Formula	Space group	Case	Method	Result
Ba4InNbO8	C2/m	-	DFT (r2SCAN)	volume per atom 17 A^3/atom
SnSi<sub>2</sub>CGe<sub>2</sub>	No. 156	-	rev-vdW-DF2	heat of formation 0.3 eV per atom
CdInAlO4	Imma	+1.2% biaxial strain in the (001) plane	DFT-PBE	volume per atom 13 A^3/atom
Sn3Ge2Si	P3m1	-	DFT-PBEsol	DOS within ~0.2 eV of E<sub>F</sub> 0.143 states/eV per atom